Compound & Symmetry & Case & Functional & Remark & Result \\
\hline
HfO2 & Pca21 & vacancy of O next to interstitial H, charge -1, at a 4-fold site of O, C1 symmetry, local vibrational mode: the 2nd highest of 3 & RPBE at r2SCAN's lattice & - & harm. freq. 1391 cm^-1 \\
(101)-oriented alpha-cristobalite SiO$_{2}$ with 4.9 Q3 Si-OH surface sites per nm² & - & band of the bend of OH bonded to Hf and Sn (mixed with the Sn-O stretch of OH bonded to Hf and Sn; the lower in wavenumber of 2 such; one mode per cell) at the reacting site after the step Sn-O-H* + HfCl4 → Sn-O-HfCl3* + HCl (earlier: SnCl4 binds at O-H and loses Cl as HCl, then H2O replaces the grafted group's Cl with OH, releasing HCl (three times)), slab model with a cell area of 1.6 nm² & PBEsol & not checked against measurements; the product may have lower forms; less sure, as it couples to atoms that were held & infrared intensity per cell for polarization perpendicular to the surface 51 km/mol \\